DFT results

When gallium on the silicon site near the interface of a-SiO<sub>2</sub> on a-InGaZnO<sub>4</sub> (site in the amorphous SiO<sub>2</sub> film, 1.8 Å off interface 2, CN = 4 (O)) is calculated with HSE06 (remark: one site in one model; involves a charge at which the stack's own anions bond to each other; not converged with the cell's size; this method missed its lab check), the disproportionation energy U_eff for 2 D^q → D^(q+1) + D^(q−1), q = 0 is -0.11 eV. We ran r2SCAN on H interstitial near the a-SiO<sub>2</sub>/β-Ga<sub>2</sub>O<sub>3</sub>(-201) interface (site in a-SiO<sub>2</sub> at 1.5 Å from interface no. 2, bound to 1 O in the +1 state and to 1 Ga in the -1 state) (remark: one site in one model; the H stays a proton, with its electrons on the stack's own atoms; the same calculation in HSE06 missed its lab check) and found that its disproportionation energy U_eff for 2 D^q → D^(q+1) + D^(q−1), q = 0 is -1.63 eV. We ran r2SCAN+rVV10 on an O vacancy near the interface of amorphous SiO<sub>2</sub> on monolayer MoS<sub>2</sub> (site in the amorphous SiO<sub>2</sub> film, 6.1 Å off interface 1, CN = 2 (Si)) (remark: one site in one model; the same calculation in HSE06 missed its lab check) and found that its disproportionation energy U_eff for 2 D^q → D^(q+1) + D^(q−1), q = +1 is -0.27 eV. We ran TASK on interstitial H near the interface of nitrided SiO2 on Si(110) (9.4 Å into Si from interface 1, 2 Si bonds at q = +1, 1 Si bonds at q = -1) (remark: one site in one model; its depth differs with its charge; the same calculation in HSE06 missed its lab check) and found that its disproportionation energy U_eff for 2 D^q → D^(q+1) + D^(q−1), q = 0 is -0.08 eV. We ran HSE06 on a near-interface oxygen vacancy in the HfO<sub>2</sub>/Ga-terminated GaAs(001) stack (0.4 Å into the amorphous HfO2 from interface 2, the lower cation-terminated (001) face of GaAs against HfO2, at a site bonded to 2 Ga + 1 Hf) (remark: one site in one model; this method missed its lab check) and found that its disproportionation energy U_eff for 2 D^q → D^(q+1) + D^(q−1), q = 0 is 2.00 eV and its disproportionation energy U_eff for 2 D^q → D^(q+1) + D^(q−1), q = -1 is -0.17 eV. We ran HSE06 on In on the As site near the interface of HfO<sub>2</sub> on In-terminated InAs(001) (d = 8.2 Å from interface 1 on the InAs side, upper InAs (001) face with cation termination contacting HfO<sub>2</sub>, 4×In coordination) (remark: one site in one model; includes a wider rearrangement of the stack; not converged with the cell's size; this method missed its lab check) and found that its disproportionation energy U_eff for 2 D^q → D^(q+1) + D^(q−1), q = +2 is 0.26 eV. We ran HSE06 on a near-interface arsenic vacancy in the Al<sub>2</sub>O<sub>3</sub>/In-terminated InAs(001) stack (d = 2.0 Å from interface 1 on the InAs side, upper InAs (001) face with cation termination contacting Al<sub>2</sub>O<sub>3</sub>, 4×In coordination) (remark: one site in one model; includes a wider rearrangement of the stack; the defect moves or rebonds away from this site; not converged with the cell's size; this method missed its lab check) and found that its disproportionation energy U_eff for 2 D^q → D^(q+1) + D^(q−1), q = -2 is -0.74 eV. When an O vacancy near the interface of amorphous HfO<sub>2</sub> on monolayer WSe<sub>2</sub> (site in the amorphous HfO<sub>2</sub> film, 4.6 Å off interface 1, CN = 4 (Hf)) is calculated with HSE06+D3(BJ) (remark: one site in one model; a lower structure may be missing; this method missed its lab check), the disproportionation energy U_eff for 2 D^q → D^(q+1) + D^(q−1), q = +1 is -0.36 eV.